crystal; symmetry; measured; method; density [g/cm³]; energy above competing phases [meV/atom]; cohesive energy [eV/atom]
Zn2SiO4-III; Pnma; Zn2SiO4 (willemite, R-3): density = 3.9 g/cm³; r2SCAN meta-GGA; 4.27; 14; 4.96